With PBE+D3(BJ), we obtain for a sheet of ZrNBr (Pmmn) (3 layers) an ionization potential of 6.39 eV.